First-principles data

At the LAK on r2SCAN geometries level, a Zn atom (bonded to 4 O; 3.56 Å from the defect) at interstitial H (charge +1; as a hydroxyl; nearest metals Zn at 2.3 Å, Zn at 2.4 Å, Zn at 2.4 Å, Ga at 2.6 Å and Zn at 3.1 Å) in amorphous gallium-zinc oxide (1:5 Ga:Zn) (remark: such values missed their lab check; a learned potential made the glass; includes a lasting rearrangement of the glass) shows a QCC C_Q for Zn-67 of 23.8 MHz.
According to LAK on r2SCAN geometries, a Zn atom (bonded to 4 O at 1.97 to 2.08 Å) in amorphous Ga-Zn oxide (Ga:Zn = 1:1) (defect-free, quenched sample 7) (remark: such values missed their lab check; a learned potential made the glass) has a QCC C_Q for Zn-67 of 26.2 MHz.
According to r2SCAN, a Zn atom (bonded to 4 O; 3.91 Å from the defect) at interstitial H (charge +1; as a hydroxyl; nearest metals Zn at 2.3 Å, Zn at 2.4 Å, Zn at 2.5 Å, Zn at 2.6 Å and Zn at 3.1 Å) in amorphous indium-zinc oxide (1:5 In:Zn) (remark: such values missed their lab check; a learned potential made the glass) has a QCC C_Q for Zn-67 of -18.9 MHz and a quadrupolar asymmetry parameter ηQ of 0.72.